When rhombohedral Cm6HfO12 (space group R-3, no. 148) is calculated with DFT (r2SCAN), the vibrational free energy at 50 K is 49 meV/atom, the vibrational free energy at 100 K is 46 meV/atom, the vibrational free energy at 200 K is 33 meV/atom, the vibrational free energy at 298 K is 11 meV/atom, the vibrational free energy at 600 K is -96 meV/atom and the vibrational free energy at 1000 K is -296 meV/atom.